Computed values

Compound  Space group  Functional  Result
IrHfYO6  P-31c, No. 163  DFT-r2SCAN  single-crystal elastic constant C11 278 GPa; single-crystal elastic constant C12 136 GPa; single-crystal elastic constant C13 125 GPa; single-crystal elastic constant C33 173 GPa; single-crystal elastic constant C44 82.4 GPa; single-crystal elastic constant C15 10.8 GPa
Zr3S  I-4, No. 82  DFT-r2SCAN  single-crystal elastic constant C16 1.9 GPa